* trirutile-type NiTa2O6: derived from displacements and Berry phases for the dielectric response (r2SCAN+U) lowest polar vibration 195 cm⁻¹
* half-Heusler ScNiBi (No. 216), (110) face, ISPIN = 1: r²SCAN surface energy 1.28 J/m²